Simulation summary

Calculations on W2Si3O12 [No. 15] with an optimally tuned hybrid (PBE-based, with a spin-orbit correction) yield a theoretical E_g^dir − E_g (optimally tuned hybrid) of 0.00 eV.
Calculations on the rubidium zirconium arsenide Rb2ZrAs2 [No. 72] with an optimally tuned hybrid (PBE-based, with a spin-orbit correction) yield a theoretical E_g^dir − E_g (optimally tuned hybrid) of 0.00 eV.